Relaxed structures from a DFT study of B on O's site in Ta2O5 (C2/c)

They can include metastable forms and reference structures, such as a clean host or a free molecule. Learned potentials proposed many of the starting structures, and made any amorphous part.

A periodic cell (BO49Ta20, charge +3), relaxed in r2SCAN with forces of up to 0.23 eV/Å left:
70
Lattice="6.4114 -7.3006 0.0282 -7.7548 -2.4335 5.341 -5.068 -7.3006 -5.3974" pbc="T T T"
Ta -0.76 -13.458 -4.158
O -5.387 -6.824 -4.061
Ta -3.65 -6.046 -4.077
Ta -3.65 -10.956 -4.005
O -1.802 -14.943 -3.377
O -1.779 -10.104 -3.412
O -4.304 -9.43 -2.889
O 2.225 -12.047 -2.691
O -0.708 -12.495 -2.544
O -7.17 -9.988 -2.466
O -1.127 -7.711 -2.436
O -3.278 -11.788 -2.031
O 3.113 -9.397 -2.003
Ta -1.391 -11.022 -1.581
Ta -1.325 -5.678 -1.522
O -6.101 -12.599 -1.366
O 0.336 -10.211 -1.405
Ta -7.922 -8.464 -1.448
B -2.114 -7.953 -1.407
O -6.155 -7.7 -1.387
Ta -4.331 -13.294 -1.319
Ta -4.486 -8.574 -1.273
O 0.437 -5.235 -1.335
Ta 2.069 -10.926 -1.187
Ta 2.196 -6.096 -1.237
O -2.36 -9.275 -0.852
O -2.512 -14.216 -0.685
O -8.886 -11.797 -0.689
O 3.962 -6.965 -0.677
O -2.411 -4.437 -0.643
O -5.047 -14.839 -0.233
O -4.877 -10.082 -0.168
O 1.416 -7.548 -0.16
O -1.577 -7.135 -0.235
O 1.429 -2.685 -0.167
O -4.949 -5.135 -0.148
O -7.849 -14.346 0.098
O -1.478 -11.795 0.131
O -7.89 -9.391 0.186
O -1.459 -2.123 0.2
O -10.404 -10.052 0.625
O -3.977 -7.681 0.649
O -3.993 -12.542 0.687
O 2.475 -5.205 0.7
O -3.97 -2.767 0.671
Ta -8.577 -10.956 1.125
Ta -8.509 -5.991 1.13
O -6.801 -11.63 1.336
O -0.382 -9.172 1.294
Ta -2.195 -8.547 1.302
O -6.768 -6.774 1.27
O -0.362 -4.362 1.34
Ta 1.391 -8.505 1.425
Ta -4.984 -6.117 1.426
Ta -2.13 -3.62 1.352
Ta -5.014 -11.005 1.456
O -3.119 -10.076 1.999
O -9.499 -7.701 1.956
O -3.142 -5.179 2.004
O -5.648 -9.45 2.505
O 0.757 -6.994 2.535
O -5.659 -4.598 2.506
O -2.076 -7.497 2.772
O -8.561 -5.215 2.825
O -4.593 -6.954 3.337
O -4.647 -2.066 3.351
Ta -2.79 -6.048 3.949
Ta -2.782 -11.008 3.952
O -1.044 -10.213 3.985
Ta -5.699 -3.615 4.055

A periodic cell (BO49Ta20, charge -2, atomic moments summing to 0.7 μB), relaxed in r2SCAN with forces of up to 0.19 eV/Å left:
70
Lattice="6.4114 -7.3006 0.0282 -7.7548 -2.4335 5.341 -5.068 -7.3006 -5.3974" pbc="T T T"
O -5.419 -6.797 -4.186
Ta -0.753 -13.423 -4.147
Ta -3.625 -10.979 -3.962
Ta -3.589 -6.191 -3.911
O -1.794 -14.95 -3.385
O -1.764 -10.107 -3.41
O -4.264 -9.452 -2.926
O 2.115 -11.843 -2.838
O -0.745 -12.452 -2.566
O -7.208 -10.008 -2.602
O -0.815 -7.615 -2.56
O -3.269 -11.817 -2.029
O 3.158 -9.367 -1.948
B -3.526 -6.679 -1.834
Ta -1.433 -10.963 -1.454
Ta -7.867 -8.5 -1.474
Ta -1.517 -6.138 -1.475
O -6.084 -12.624 -1.399
O 0.356 -5.284 -1.364
Ta 2.132 -10.922 -1.266
O 0.339 -10.231 -1.336
Ta -4.294 -8.542 -1.307
O -6.125 -7.871 -1.336
Ta -4.324 -13.396 -1.239
Ta 2.049 -6.021 -1.239
O -2.445 -14.242 -0.714
O -8.852 -11.825 -0.742
O -2.466 -9.435 -0.689
O 3.964 -6.947 -0.672
O -2.42 -4.448 -0.69
O -4.903 -5.175 -0.194
O 1.466 -2.736 -0.165
O -4.99 -14.761 -0.117
O -5.031 -10.008 -0.1
O 1.431 -7.563 -0.133
O -7.873 -14.303 0.105
O -1.392 -11.91 0.117
O -7.883 -9.486 0.108
O -1.382 -7.035 0.188
O -1.42 -2.131 0.157
O -10.368 -10.123 0.622
O -3.907 -12.472 0.672
O -3.961 -7.703 0.748
O 2.458 -5.226 0.687
O -3.958 -2.772 0.681
Ta -8.487 -11.009 1.187
Ta -2.1 -8.506 1.22
Ta -8.513 -6.093 1.229
Ta -2.107 -3.676 1.218
O -6.732 -11.701 1.347
O -0.332 -9.273 1.341
O -6.728 -6.804 1.294
O -0.33 -4.38 1.344
Ta -4.947 -10.948 1.444
Ta 1.424 -8.535 1.435
Ta -4.952 -6.133 1.393
O -9.468 -7.646 1.877
O -3.118 -10.08 2.009
O -3.115 -5.223 1.976
O -5.625 -4.61 2.496
O -5.662 -9.474 2.551
O 0.769 -7.043 2.562
O -2.09 -7.588 2.833
O -8.509 -5.122 2.796
O -4.615 -6.947 3.344
O -4.649 -2.104 3.345
Ta -2.775 -10.908 3.946
Ta -2.767 -6.083 3.912
O -0.985 -10.226 4.011
Ta -5.64 -3.66 4.074

A periodic cell (BO49Ta20, atomic moments summing to 0.7 μB), relaxed in r2SCAN with forces of up to 0.15 eV/Å left:
70
Lattice="6.4114 -7.3006 0.0282 -7.7548 -2.4335 5.341 -5.068 -7.3006 -5.3974" pbc="T T T"
Ta -0.73 -13.427 -4.122
Ta -3.656 -11.009 -4
O -5.372 -6.806 -4.02
Ta -3.595 -6.057 -3.89
O -1.772 -14.947 -3.37
O -1.83 -10.118 -3.426
O -4.429 -9.608 -2.874
O 2.125 -11.951 -2.715
O -0.739 -12.435 -2.566
O -7.169 -10.006 -2.515
O -1.275 -7.715 -2.517
B -2.675 -7.479 -2.28
O -3.27 -11.853 -2.037
O 3.143 -9.402 -1.976
Ta -1.479 -10.955 -1.479
O 0.4 -5.422 -1.509
O -6.071 -12.654 -1.354
O 0.294 -10.18 -1.373
Ta -7.861 -8.479 -1.432
O -6.096 -7.751 -1.39
Ta -1.47 -5.843 -1.379
Ta -4.381 -8.609 -1.315
Ta -4.306 -13.381 -1.232
Ta 2.04 -10.863 -1.192
Ta 2.145 -6.072 -1.25
O -2.419 -14.228 -0.691
O -8.852 -11.841 -0.701
O -2.465 -9.453 -0.657
O 3.983 -6.959 -0.669
O -2.486 -4.419 -0.649
O -4.89 -14.901 -0.185
O -4.917 -10.124 -0.187
O 1.437 -2.718 -0.164
O 1.457 -7.578 -0.149
O -4.972 -5.101 -0.149
O -7.835 -14.346 0.096
O -1.42 -11.871 0.126
O -1.462 -6.977 0.116
O -7.84 -9.438 0.167
O -1.444 -2.128 0.167
O -10.348 -10.076 0.55
O -3.972 -7.651 0.608
O -3.937 -12.53 0.686
O 2.466 -5.239 0.675
O -3.967 -2.764 0.684
Ta -8.547 -11.032 1.107
Ta -2.107 -8.525 1.164
Ta -8.467 -6.06 1.213
O -0.373 -4.426 1.249
O -0.334 -9.216 1.32
O -6.715 -6.81 1.291
Ta -2.111 -3.623 1.295
O -6.774 -11.631 1.396
Ta -4.942 -10.972 1.439
Ta -4.952 -6.103 1.406
Ta 1.431 -8.49 1.457
O -3.118 -10.076 1.997
O -9.503 -7.555 1.96
O -3.116 -5.195 1.993
O -5.597 -9.473 2.507
O -5.619 -4.605 2.525
O 0.774 -7.014 2.555
O -2.106 -7.575 2.785
O -8.48 -5.127 2.812
O -4.605 -6.956 3.335
O -4.608 -2.084 3.347
Ta -2.771 -10.935 3.934
Ta -2.75 -6.125 3.895
O -1.01 -10.195 4.011
Ta -5.671 -3.611 4.09

A periodic cell (BO49Ta20, charge +2, atomic moments summing to 0.7 μB), relaxed in r2SCAN with forces of up to 0.45 eV/Å left:
70
Lattice="6.4114 -7.3006 0.0282 -7.7548 -2.4335 5.341 -5.068 -7.3006 -5.3974" pbc="T T T"
Ta -0.756 -13.409 -4.107
O -5.392 -6.795 -4.109
Ta -3.581 -6.134 -4.1
Ta -3.56 -10.907 -3.994
O -1.805 -14.954 -3.388
O -1.738 -10.106 -3.404
O -4.173 -9.298 -2.938
O -7.202 -10.008 -2.573
O -0.983 -7.553 -2.567
O -0.763 -12.457 -2.532
O -4.322 -5.023 -2.492
O -3.27 -11.773 -2.022
O 3.124 -9.41 -2.036
Ta -7.863 -8.49 -1.468
B -4.326 -6.059 -1.488
Ta -1.425 -10.93 -1.434
O -6.131 -7.866 -1.353
Ta -1.345 -6.018 -1.42
Ta -4.268 -13.278 -1.289
O -6.06 -12.611 -1.349
O 0.404 -10.298 -1.347
Ta -4.261 -8.463 -1.297
O 0.393 -5.329 -1.335
Ta 2.15 -6.135 -1.203
Ta 2.204 -10.757 -1.118
O -2.503 -14.24 -0.692
O -8.865 -11.819 -0.733
O -2.43 -9.385 -0.71
O 3.969 -6.963 -0.681
O -2.414 -4.496 -0.683
O -4.803 -5.446 -0.323
O -5.026 -14.816 -0.177
O -4.988 -9.978 -0.211
O 1.442 -7.618 -0.15
O 1.454 -2.738 -0.217
O -7.852 -14.327 0.113
O -1.436 -11.905 0.133
O -7.898 -9.45 0.133
O -1.461 -7.02 0.119
O -1.488 -2.171 0.128
O -10.396 -10.092 0.576
O -3.961 -12.497 0.658
O -3.956 -7.7 0.717
O 2.47 -5.207 0.696
O -4.01 -2.846 0.67
Ta -8.493 -10.97 1.191
Ta -2.112 -8.533 1.243
Ta -8.535 -6.093 1.208
O -0.337 -9.248 1.335
O -6.748 -6.807 1.308
Ta -2.045 -3.698 1.291
O -6.739 -11.653 1.357
Ta -4.956 -10.901 1.353
O -0.273 -4.342 1.403
Ta 1.398 -8.486 1.502
Ta -4.963 -6.209 1.536
O -3.129 -10.087 1.994
O -9.614 -7.634 1.968
O -3.117 -5.226 1.984
O -5.63 -4.576 2.399
O -5.639 -9.455 2.522
O 0.741 -6.998 2.548
O -2.09 -7.562 2.82
O -8.532 -5.141 2.788
O -4.615 -6.966 3.341
O -4.649 -2.103 3.318
Ta -2.717 -10.924 3.936
Ta -2.728 -6.075 3.942
O -0.969 -10.23 4.022
Ta -5.61 -3.679 4.024

A periodic cell (BO49Ta20, charge +5), relaxed in r2SCAN with forces of up to 0.20 eV/Å left:
70
Lattice="6.4114 -7.3006 0.0282 -7.7548 -2.4335 5.341 -5.068 -7.3006 -5.3974" pbc="T T T"
Ta -0.71 -13.471 -4.217
O -5.408 -6.899 -4.092
Ta -3.549 -11.14 -4.023
Ta -3.664 -6.102 -4.032
O -1.814 -14.951 -3.412
O -2.105 -9.766 -3.185
O -0.837 -12.417 -2.657
O 2.171 -12.095 -2.698
O -7.103 -9.943 -2.535
O -1.125 -7.769 -2.444
O -3.491 -7.793 -2.32
B -2.278 -8.623 -2.189
O -3.336 -11.754 -2.052
O 3.09 -9.413 -2.048
Ta -8.014 -8.476 -1.575
O -6.099 -12.631 -1.383
Ta -1.403 -11.1 -1.415
O 0.326 -10.291 -1.381
O -6.233 -7.64 -1.361
Ta 2.19 -6.153 -1.365
Ta -1.304 -5.918 -1.387
Ta -4.349 -13.36 -1.32
O 0.414 -5.312 -1.291
Ta 2.088 -10.976 -1.204
O -2.402 -9.318 -0.866
Ta -4.652 -8.404 -0.863
O -2.523 -14.248 -0.693
O 3.928 -6.972 -0.718
O -2.409 -4.525 -0.667
O -8.862 -11.831 -0.629
O -5.005 -10.136 -0.299
O -5.043 -14.863 -0.192
O 1.41 -7.594 -0.228
O -4.959 -5.165 -0.137
O 1.415 -2.619 -0.032
O -7.853 -14.369 0.089
O -7.79 -9.339 0.149
O -1.549 -7.031 0.085
O -1.468 -2.148 0.128
O -1.457 -11.944 0.182
O -10.319 -9.996 0.541
O 2.446 -5.247 0.618
O -3.977 -12.571 0.655
O -4.047 -7.64 0.717
O -3.946 -2.785 0.658
Ta -8.418 -10.859 0.994
Ta -8.539 -6.199 1.214
O -6.768 -11.693 1.326
O -0.346 -9.273 1.299
Ta -2.07 -8.532 1.251
Ta -2.118 -3.62 1.294
Ta -4.945 -11.068 1.412
Ta 1.408 -8.517 1.356
O -6.758 -6.819 1.359
O -0.3 -4.274 1.397
Ta -5.052 -5.948 1.544
O -3.165 -10.083 1.899
O -9.538 -7.779 2.031
O -3.15 -5.16 2.04
O -5.695 -9.465 2.384
O 0.762 -7.029 2.509
O -5.729 -4.517 2.55
O -2.092 -7.567 2.802
O -8.566 -5.198 2.78
O -4.624 -6.95 3.338
O -4.642 -2.096 3.336
Ta -2.805 -11.017 3.883
Ta -2.768 -6.095 3.908
O -1.08 -10.17 3.993
Ta -5.772 -3.572 4.167

A periodic cell (BO49Ta20, charge +4, atomic moments summing to 0.8 μB), relaxed in r2SCAN with forces of up to 0.19 eV/Å left:
70
Lattice="6.4114 -7.3006 0.0282 -7.7548 -2.4335 5.341 -5.068 -7.3006 -5.3974" pbc="T T T"
Ta -0.712 -13.464 -4.221
O -5.413 -6.9 -4.099
Ta -3.561 -11.118 -4.011
Ta -3.661 -6.116 -4.025
O -1.824 -14.945 -3.422
O -2.115 -9.744 -3.176
O -0.846 -12.404 -2.662
O 2.168 -12.101 -2.702
O -7.15 -9.971 -2.534
O -1.095 -7.766 -2.449
O -3.438 -7.705 -2.293
B -2.263 -8.596 -2.181
O 3.087 -9.419 -2.051
O -3.338 -11.745 -2.036
Ta -7.985 -8.449 -1.58
O -6.11 -12.624 -1.378
Ta -1.418 -11.09 -1.414
O 0.322 -10.293 -1.394
O -6.264 -7.62 -1.412
Ta -1.309 -5.926 -1.39
Ta -4.36 -13.357 -1.31
Ta 2.178 -6.155 -1.344
O 0.406 -5.306 -1.297
Ta 2.081 -10.975 -1.208
O -2.374 -9.298 -0.861
Ta -4.651 -8.352 -0.865
O -2.549 -14.244 -0.697
O 3.929 -6.976 -0.708
O -2.418 -4.537 -0.674
O -8.866 -11.833 -0.641
O -5.024 -10.082 -0.257
O -5.044 -14.861 -0.183
O 1.407 -7.594 -0.215
O -4.961 -5.168 -0.143
O 1.414 -2.61 -0.02
O -7.859 -14.365 0.087
O -7.792 -9.341 0.14
O -1.501 -7.032 0.091
O -1.472 -2.161 0.126
O -1.451 -11.941 0.181
O -10.318 -10.001 0.535
O 2.437 -5.233 0.629
O -3.98 -12.564 0.651
O -3.952 -2.792 0.652
O -3.951 -7.647 0.772
Ta -8.422 -10.855 0.983
Ta -8.545 -6.202 1.2
O -6.773 -11.694 1.317
O -0.334 -9.29 1.303
Ta -2.069 -8.537 1.255
Ta -2.137 -3.63 1.295
Ta -4.955 -11.05 1.401
Ta 1.406 -8.521 1.375
O -6.777 -6.856 1.352
O -0.307 -4.263 1.411
Ta -5.047 -6.029 1.502
O -3.161 -10.087 1.907
O -9.541 -7.773 2.018
O -3.146 -5.187 2.028
O -5.705 -9.472 2.411
O 0.756 -7.02 2.511
O -5.704 -4.591 2.563
O -2.065 -7.577 2.815
O -8.567 -5.207 2.777
O -4.615 -6.97 3.347
O -4.662 -2.098 3.322
Ta -2.806 -11.03 3.878
Ta -2.775 -6.1 3.893
O -1.078 -10.195 3.977
Ta -5.753 -3.58 4.128

A periodic cell (BO49Ta20, charge +5), relaxed in r2SCAN with forces of up to 0.32 eV/Å left:
70
Lattice="6.4114 -7.3006 0.0282 -7.7548 -2.4335 5.341 -5.068 -7.3006 -5.3974" pbc="T T T"
Ta -0.967 -13.402 -4.351
Ta -3.512 -6.125 -3.971
Ta -3.64 -10.898 -3.943
O -5.487 -6.615 -3.754
O -1.815 -14.953 -3.406
O -1.738 -10.101 -3.37
O -4.303 -9.426 -2.865
O -7.098 -9.922 -2.595
O -0.726 -7.512 -2.587
O -0.638 -12.649 -2.455
B -5.799 -6.059 -2.369
O -4.667 -5.123 -2.19
O -3.202 -11.849 -2.064
O 3.112 -9.459 -2.114
O -3.166 -7.059 -2.035
Ta -7.812 -8.479 -1.494
O -5.949 -7.349 -1.515
Ta -1.445 -10.915 -1.442
Ta -1.476 -6.105 -1.394
O 0.286 -5.334 -1.366
Ta -4.239 -13.357 -1.267
O -5.999 -12.57 -1.326
O 0.366 -10.328 -1.308
Ta -4.237 -8.497 -1.264
Ta 2.209 -10.776 -1.176
Ta 1.939 -6.22 -1.225
O -2.464 -14.268 -0.679
O -8.847 -11.796 -0.727
O -2.461 -9.402 -0.667
O 3.957 -6.989 -0.671
O -2.604 -4.614 -0.606
O -5.077 -9.894 -0.218
O 1.486 -2.708 -0.16
O -5.018 -14.8 -0.078
O 1.408 -7.692 -0.146
O -1.417 -11.898 0.131
O -7.816 -9.426 0.071
O -1.555 -2.222 0.068
O -7.856 -14.3 0.152
O -1.404 -7.056 0.173
O -3.906 -12.448 0.624
O -10.358 -10.042 0.614
O -3.962 -7.553 0.643
O 2.399 -5.249 0.696
O -4.079 -2.915 0.662
Ta -8.464 -10.96 1.218
O -6.679 -6.753 1.25
Ta -8.481 -6.069 1.185
O -6.717 -11.681 1.3
Ta -4.956 -10.925 1.325
Ta -2.092 -8.516 1.298
O -0.328 -4.368 1.346
Ta -2.081 -3.683 1.271
O -0.362 -9.279 1.435
Ta 1.393 -8.552 1.535
Ta -4.918 -6.284 1.786
O -3.147 -10.071 2.006
O -9.706 -7.536 2.023
O -3.156 -5.217 2.054
O -5.627 -4.561 2.442
O -5.656 -9.478 2.494
O 0.729 -7.049 2.565
O -8.475 -5.14 2.786
O -2.161 -7.532 2.862
O -4.552 -2.077 3.365
O -4.699 -7.014 3.459
Ta -2.683 -10.955 3.879
Ta -2.643 -5.998 3.998
O -0.976 -10.217 4.125
Ta -5.597 -3.671 4.069

A periodic cell (BO49Ta20, charge +5), relaxed in r2SCAN with forces of up to 0.29 eV/Å left:
70
Lattice="6.4114 -7.3006 0.0282 -7.7548 -2.4335 5.341 -5.068 -7.3006 -5.3974" pbc="T T T"
Ta -0.779 -13.409 -4.115
O -5.427 -6.846 -4.106
Ta -3.66 -11.004 -4.014
Ta -3.705 -6.077 -4.002
O -1.803 -14.988 -3.413
O -1.813 -10.077 -3.409
O -4.371 -9.472 -2.947
O 2.096 -11.959 -2.739
O -0.794 -12.441 -2.55
O -7.206 -10.015 -2.513
O -0.696 -7.7 -2.536
O -3.235 -7.016 -2.179
O 3.092 -9.336 -2.08
O -3.302 -11.795 -2.049
Ta -1.362 -6.179 -1.721
Ta -1.471 -10.926 -1.509
Ta -4.357 -8.446 -1.456
O -6.118 -7.733 -1.472
Ta -4.332 -13.362 -1.351
O -6.107 -12.65 -1.438
Ta -7.873 -8.456 -1.404
Ta 2.173 -10.763 -1.321
O 0.356 -10.329 -1.318
O 0.297 -5.41 -1.281
Ta 2.036 -6.251 -1.127
O -8.865 -11.861 -0.783
O -2.507 -14.223 -0.718
O -2.463 -9.292 -0.683
O 3.917 -6.98 -0.673
O -2.775 -4.854 -0.532
O -4.988 -14.813 -0.18
O 1.365 -7.741 -0.174
O 1.435 -2.729 -0.207
O -4.932 -9.771 -0.135
O -7.845 -14.368 0.088
O -1.445 -11.84 0.125
O -7.852 -9.446 0.147
O -1.519 -2.217 0.055
O -1.833 -6.866 0.192
O -4.201 -6.789 0.297
B -2.981 -5.999 0.435
O -4.01 -12.441 0.614
O -10.362 -10.065 0.573
O -4.004 -2.904 0.635
O 2.432 -5.264 0.682
Ta -8.509 -11.042 1.101
Ta -8.674 -5.952 1.146
O -6.74 -11.691 1.232
Ta -1.981 -8.702 1.205
Ta -5.028 -10.853 1.341
O -6.923 -6.857 1.293
O -0.365 -4.389 1.302
Ta -2.082 -3.558 1.295
O -0.288 -9.338 1.375
Ta 1.508 -8.575 1.519
Ta -5.306 -6.183 1.814
O -3.108 -5.323 1.792
O -3.119 -10.075 1.97
O -9.55 -7.619 2.007
O -5.67 -4.473 2.413
O -5.651 -9.413 2.5
O 0.723 -7.056 2.484
O -2.239 -7.609 2.713
O -8.572 -5.107 2.783
O -4.737 -6.981 3.4
O -4.614 -2.091 3.355
Ta -2.738 -10.873 3.9
Ta -2.736 -6.15 3.913
O -1 -10.173 4.034
Ta -5.653 -3.607 4.16

A periodic cell (BO49Ta20, charge +1), relaxed in r2SCAN with forces of up to 0.45 eV/Å left:
70
Lattice="6.4114 -7.3006 0.0282 -7.7548 -2.4335 5.341 -5.068 -7.3006 -5.3974" pbc="T T T"
Ta -0.769 -13.403 -4.088
Ta -3.641 -10.938 -3.991
O -5.402 -6.791 -4.02
Ta -3.649 -6.019 -3.996
O -1.793 -14.955 -3.383
O -1.795 -10.093 -3.398
O 2.066 -11.793 -2.9
O -4.242 -9.387 -2.851
O -7.18 -9.984 -2.551
O -0.798 -12.448 -2.515
O -0.922 -7.608 -2.515
O -3.329 -11.801 -2.028
O 3.186 -9.378 -2.029
O -3.552 -6.657 -1.619
Ta -1.516 -10.94 -1.438
Ta -7.879 -8.476 -1.443
Ta -1.299 -6.095 -1.441
O 0.395 -5.327 -1.35
Ta -4.312 -13.345 -1.301
O -6.083 -12.64 -1.346
Ta 2.004 -10.801 -1.328
O 0.234 -10.201 -1.288
O -6.11 -7.789 -1.35
Ta -4.362 -8.568 -1.201
Ta 2.188 -6.093 -1.236
O -2.497 -14.249 -0.69
O -8.88 -11.809 -0.7
O -2.491 -9.373 -0.705
O 3.979 -6.953 -0.664
B -3.865 -5.621 -0.599
O -2.629 -4.694 -0.635
O -5.021 -14.871 -0.2
O -5.039 -10.064 -0.193
O 1.431 -2.694 -0.169
O 1.45 -7.579 -0.149
O -7.872 -14.324 0.131
O -7.882 -9.445 0.14
O -1.5 -2.212 0.089
O -1.523 -11.863 0.157
O -1.433 -7.027 0.15
O -4.024 -2.845 0.637
O -3.971 -12.535 0.674
O -10.403 -10.04 0.671
O 2.451 -5.198 0.701
O -3.976 -7.816 0.77
O -6.691 -6.696 1.14
Ta -8.557 -10.987 1.181
Ta -8.508 -6.097 1.216
O -0.335 -9.251 1.342
Ta -2.126 -8.53 1.253
O -0.356 -4.333 1.334
Ta -2.134 -3.628 1.287
O -6.779 -11.645 1.39
Ta -4.969 -10.992 1.422
Ta 1.417 -8.545 1.436
Ta -4.879 -6.106 1.41
O -3.125 -10.118 1.986
O -9.556 -7.658 2.019
O -3.104 -5.184 2.039
O -5.63 -9.463 2.523
O 0.757 -7.031 2.543
O -5.605 -4.559 2.464
O -2.089 -7.57 2.836
O -8.479 -5.168 2.805
O -4.591 -6.961 3.319
O -4.622 -2.075 3.347
Ta -2.753 -10.936 3.902
Ta -2.769 -6.09 3.942
O -0.997 -10.214 4.012
Ta -5.639 -3.633 4.053

A periodic cell (BO49Ta20, charge -3), relaxed in r2SCAN with forces of up to 0.22 eV/Å left:
70
Lattice="6.4114 -7.3006 0.0282 -7.7548 -2.4335 5.341 -5.068 -7.3006 -5.3974" pbc="T T T"
Ta -0.85 -13.388 -4.181
O -5.457 -6.771 -4.092
Ta -3.688 -6.038 -4.008
Ta -3.702 -10.843 -3.87
O -1.831 -14.982 -3.459
O -1.8 -10.069 -3.395
O 2.203 -11.821 -2.989
O -4.319 -9.395 -2.792
O -0.874 -12.433 -2.609
O -7.292 -10.078 -2.63
O -0.726 -7.574 -2.611
O -3.335 -11.81 -2.05
O 3.138 -9.328 -2.108
O -3.209 -6.987 -2.14
O -6.221 -7.885 -1.574
Ta -7.964 -8.548 -1.532
Ta -1.445 -6.074 -1.504
O -6.113 -12.67 -1.434
Ta -1.418 -10.911 -1.438
O 0.298 -10.15 -1.368
O 0.313 -5.341 -1.375
Ta -4.337 -13.364 -1.332
Ta 2.091 -6.034 -1.272
Ta 1.949 -11.223 -1.158
Ta -4.389 -8.261 -1.159
O -2.504 -14.252 -0.758
O -8.892 -11.837 -0.786
O -2.447 -4.553 -0.756
O -2.459 -9.373 -0.724
O 3.918 -6.958 -0.698
B -5.18 -5.724 -0.7
O -4.994 -14.904 -0.277
O -5 -9.901 -0.158
O 1.403 -7.573 -0.184
O 1.408 -2.696 -0.138
O -7.864 -14.322 0.081
O -1.527 -11.879 0.128
O -7.886 -9.455 0.063
O -1.461 -7.052 0.073
O -1.513 -2.179 0.1
O -4.025 -12.511 0.586
O -10.381 -10.087 0.571
O -4.033 -2.847 0.623
O 2.408 -5.186 0.684
O -3.93 -7.754 0.765
O -6.795 -11.654 1.21
Ta -8.586 -10.961 1.161
Ta -2.104 -8.578 1.212
Ta -8.522 -6.138 1.172
Ta -2.153 -3.703 1.184
O -0.335 -9.297 1.311
O -6.812 -6.832 1.291
Ta -4.956 -6.085 1.255
O -0.364 -4.358 1.331
Ta -5.018 -10.981 1.376
Ta 1.42 -8.556 1.365
O -3.119 -10.094 1.925
O -9.525 -7.692 1.888
O -3.114 -5.265 1.914
O -5.659 -9.446 2.5
O 0.756 -7.039 2.483
O -5.655 -4.604 2.451
O -2.103 -7.588 2.785
O -8.539 -5.174 2.761
O -4.704 -2.104 3.298
O -4.624 -6.975 3.399
Ta -2.912 -11.007 3.852
Ta -2.834 -6.092 3.882
O -1.077 -10.271 3.955
Ta -5.736 -3.666 4.034

A periodic cell (BO49Ta20, charge -3), relaxed in r2SCAN with forces of up to 0.29 eV/Å left:
70
Lattice="6.4114 -7.3006 0.0282 -7.7548 -2.4335 5.341 -5.068 -7.3006 -5.3974" pbc="T T T"
Ta -0.751 -13.431 -4.227
O -5.416 -6.891 -4.114
Ta -3.575 -10.985 -3.895
Ta -3.699 -6.053 -3.872
O -1.776 -14.946 -3.381
O -1.714 -10.096 -3.374
O -4.238 -9.49 -2.816
O -0.788 -12.442 -2.66
O 2.051 -12.027 -2.71
O -7.14 -9.981 -2.589
O -0.736 -7.522 -2.58
O -3.255 -11.853 -2.016
O 3.18 -9.377 -2.049
O -3.234 -7.015 -1.999
O 0.447 -9.873 -1.679
Ta -1.121 -10.918 -1.497
Ta -7.829 -8.499 -1.479
O -6.075 -12.686 -1.391
O -6.035 -7.826 -1.389
Ta -1.481 -6.055 -1.409
Ta 2.087 -6.03 -1.285
O 0.313 -5.342 -1.343
Ta -4.295 -13.33 -1.246
Ta -4.272 -8.562 -1.198
Ta 1.826 -11.108 -0.962
O -2.44 -14.269 -0.7
O -8.844 -11.819 -0.723
O -2.34 -9.462 -0.662
O 3.944 -6.966 -0.701
O -2.5 -4.566 -0.642
O -4.944 -14.844 -0.103
O -4.899 -10.024 -0.118
O 1.458 -7.523 -0.115
O 1.476 -2.695 -0.071
B -6.195 -4.805 -0.036
O -7.826 -14.345 0.074
O -1.228 -12.05 0.149
O -7.828 -9.452 0.093
O -1.375 -7.036 0.144
O -1.439 -2.173 0.106
O -3.892 -7.612 0.598
O -3.891 -12.503 0.657
O -10.332 -10.088 0.671
O 2.464 -5.217 0.665
O -3.954 -2.731 0.701
O -6.732 -11.673 1.173
Ta -8.534 -10.941 1.22
Ta -2.104 -8.551 1.202
Ta -2.068 -3.653 1.23
O -0.311 -9.252 1.334
O -6.786 -6.884 1.321
Ta -8.514 -6.231 1.253
Ta -4.974 -5.929 1.275
O -0.302 -4.367 1.346
Ta -4.991 -11.046 1.495
Ta 1.451 -8.496 1.457
O -3.104 -10.062 1.982
O -9.567 -7.688 1.999
O -3.078 -5.131 1.99
O -5.66 -9.479 2.508
O 0.769 -7.036 2.585
O -5.622 -4.611 2.609
O -2.113 -7.551 2.777
O -8.473 -5.15 2.778
O -4.613 -6.97 3.39
O -4.601 -2.074 3.372
Ta -2.822 -10.991 3.863
Ta -2.831 -6.076 3.872
O -1.021 -10.236 4.011
Ta -5.663 -3.611 4.144
